optB88-vdW//rev-vdW-DF2 run on adlayer of atomic Al on Al/Cu-terminated η2-CuAl(001) (axes b < c < a), A = 1.23 nm² (remark: not checked against measurements; the surface itself rearranges) finished: integral formation energy per adsorbate at 16.2 nm⁻², Al(s) reference = 0.00 eV
optB88-vdW//rev-vdW-DF2 run on an adlayer of CH3CH(CH2)CH3 on Al/Ru-terminated RuAl(110), 1.01 nm² cell (remark: not checked against measurements) finished: mean formation energy per adsorbate at 1.0 per nm², against CH4(g) and H2(g) = 1.89 eV, mean formation energy per adsorbate at 2.0 per nm², against CH4(g) and H2(g) = 1.85 eV, mean formation energy per adsorbate at 3.0 per nm², against CH4(g) and H2(g) = 1.88 eV, mean formation energy per adsorbate at 3.9 per nm², against CH4(g) and H2(g) = 1.93 eV, mean formation energy per adsorbate at 4.9 per nm², against CH4(g) and H2(g) = 2.26 eV
RPBE//rev-vdW-DF2 run on an adlayer of acac on Al-terminated Ni2Al3(10-11), 1.93 nm² cell, acac: acetylacetonate (remark: not checked against measurements) finished: ΔEf per adsorbate at θ = 3.6 nm⁻² (ref. CH4(g), H2O(g), H2(g)) = 5.21 eV
optB88-vdW//rev-vdW-DF2 run on an adlayer of Al(CH3) on Al/Cu-terminated θ-CuAl2(101), 1.41 nm² cell (remark: not checked against measurements; lies above a mixture of thinner and denser layers in rev-vdW-DF2) finished: average formation energy per adsorbed species at 2.8 per square nanometre, referred to solid aluminum and the gases CH4 and H2 = 0.10 eV
r2SCAN+rVV10//rev-vdW-DF2 run on cyclopentadienyl on the Rh(100) surface, A = 1.16 nm² (remark: not checked against measurements) finished: mean formation energy per adsorbate at 0.9 per nm², against CH4(g) and H2(g) = 3.55 eV, mean formation energy per adsorbate at 1.7 per nm², against CH4(g) and H2(g) = 3.59 eV, mean formation energy per adsorbate at 2.6 per nm², against CH4(g) and H2(g) = 3.72 eV, mean formation energy per adsorbate at 3.4 per nm², against CH4(g) and H2(g) = 3.79 eV
rev-vdW-DF2 run on C/Ir(100) adlayer system with atomic C, A = 1.19 nm² (remark: the surface itself rearranges) finished: mean formation energy per adsorbate at 10.1 per nm², against CH4(g) and H2(g) = 1.49 eV, mean formation energy per adsorbate at 15.1 per nm², against CH4(g) and H2(g) = 1.91 eV
rev-vdW-DF2 run on atomic O adlayer on Al-terminated NiAl(100), A = 1.0 nm² (remark: not checked against measurements) finished: average formation energy per adsorbate at a coverage of 1.0 nm⁻², relative to gas-phase O2 = -4.24 eV
rev-vdW-DF2 run on an adlayer of Cp on Al-terminated D023-ZrAl3(110), 1.47 nm² cell (remark: not checked against measurements) finished: mean formation energy per adsorbate at 0.7 per nm², against CH4(g) and H2(g) = 4.88 eV, mean formation energy per adsorbate at 1.4 per nm², against CH4(g) and H2(g) = 4.89 eV, mean formation energy per adsorbate at 2.0 per nm², against CH4(g) and H2(g) = 4.90 eV, mean formation energy per adsorbate at 2.7 per nm², against CH4(g) and H2(g) = 5.00 eV, mean formation energy per adsorbate at 3.4 per nm², against CH4(g) and H2(g) = 5.19 eV, mean formation energy per adsorbate at 4.1 per nm², against CH4(g) and H2(g) = 5.30 eV